| compound | symmetry | theory | remark | bulk over shear modulus | longitudinal sound speed [km/s] | transverse sound speed [km/s] | mean sound speed [km/s] | Debye temperature [K] | minimum lattice thermal conductivity [W/(m K)] |
|---|---|---|---|---|---|---|---|---|---|
| Fe15Rh | Pm-3m | r2SCAN | metallic, and in good metals electrons carry most of the heat | 3.07 | 5.67 | 2.70 | 3.04 | 396 | 1.2 |
| intermetallic FeCoAl2 | P4/mmm | r2SCAN | metallic, and in good metals electrons carry most of the heat | 1.18 | 6.72 | 4.24 | 4.67 | 611 | 1.6 |
| scandium titanium manganese silicide Sc2TiMnSi2 | P-4m2 | r2SCAN | metallic, and in good metals electrons carry most of the heat | 1.58 | 6.78 | 3.98 | 4.41 | 507 | 1.2 |
| intermetallic Nb5Ru | Cmmm | r2SCAN | metallic, and in good metals electrons carry most of the heat | 3.24 | 5.57 | 2.60 | 2.93 | 338 | 0.90 |
| magnesium indium antimonide Mg6In5Sb | P2/m | r2SCAN | metallic, and in good metals electrons carry most of the heat | 3.07 | 3.64 | 1.74 | 1.95 | 205 | 0.49 |
| rubidium chromium sulfide RbCr3S5 | C2/m | r2SCAN | - | 1.54 | 5.38 | 3.17 | 3.52 | 388 | 0.90 |
| gallium tin sulfide GaSnS2 | I4/mcm | r2SCAN | metallic, and in good metals electrons carry most of the heat | 3.15 | 3.70 | 1.75 | 1.97 | 203 | 0.48 |
| intermetallic Zr3PdAu2Al3 | P-62m | r2SCAN | metallic, and in good metals electrons carry most of the heat | 2.02 | 5.30 | 2.89 | 3.23 | 365 | 0.89 |